| compound | functional | result |
|---|---|---|
| rhombohedral PdCoO2(01-12)/orthorhombic LaYO3(001) | r2SCAN+rVV10 | shortest interatomic distance across the interface 1.93 Å |
| orthorhombic Ca3VN3(100)/monoclinic BiVO4(010) | r2SCAN+rVV10 with HSE06 band edges | valence band offset (Ca3VN3 relative to BiVO4) 2.33 eV; conduction band offset (Ca3VN3 relative to BiVO4) 1.10 eV |
| Im-3m Na(110) on I41md NbP(101), fit 2 | r2SCAN+rVV10 | shortest interatomic distance across the interface 2.70 Å; work function of Na minus that of NbP -2.61 eV |
| P63/mmc Ta3AlC2(0001) on R-3m KLaTe2(0001) | r2SCAN+rVV10 | shortest interatomic distance across the interface 3.38 Å; interface dipole potential step ΔV 2.41 eV |